DFT results

NiCr$_2$O$_4$ [#166] by r²SCAN+U (remark: the magnetic order is undecided) -> magnetisation 0.00 T [experiment: NiCr2O4 (spinel, Fd-3m): saturation moment per atom = 0.043 μB]
LiCrSiO$_4$ [#74] by r²SCAN+U -> magnetisation 0.00 T, lead of parallel spins over the best other order -49 meV per magnetic atom
Zr7Ni4As8 [Pm] by r²SCAN-L -> magnetisation 0.00 T, size of the spin polarisation at Fermi level 0.00 %
B-phase VO$_2$ by DFT (r2SCAN) -> magnetisation 0.34 T, lead of parallel spins over the best other order 10 meV per magnetic atom
Cu$_8$Mo$_3$O$_{16}$(SO$_4$) [#6] by hybrid DFT (HSE06) -> magnetisation 0.00 T
CoPt$_2$ [#194] by DFT (r2SCAN) -> magnetisation 0.00 T, size of the spin polarisation at Fermi level 0.00 %, lead of parallel spins over the best other order -8 meV per magnetic atom
Mg8Mo16O31N [Cm] by r²SCAN+U -> magnetisation 0.09 T
Cu$_{14}$MgO$_{16}$ [#2] by r²SCAN+U+rVV10 (remark: the magnetic order is undecided) -> magnetisation 0.04 T, size of the spin polarisation at Fermi level 5 %, lead of parallel spins over the best other order -39 meV per magnetic atom